Simulation summary

[OFR2] monoclinic Sc5SiSe2S3 (C2/m, #12): density of states within about 0.4 eV of the Fermi level = 0.236 states/eV per atom
[DFT-PBEsol] ZrSnSe4, Ga_Sn in a sheet, 16.7% Ga-doped: density of states within about 0.4 eV of the Fermi level = 0.299 states/eV per atom